First-principles data

⅓ Br + ⅓ F + ⅓ N on Ge(111) | DFT (PBEsol) (remark: counted from the hydrogen-terminated face) | surface stress change: 3.40 N/m
F/Si(111) at −1.2% strain | VASP (PBE) (remark: counted from the hydrogen-terminated face) | surface stress change: -0.380 N/m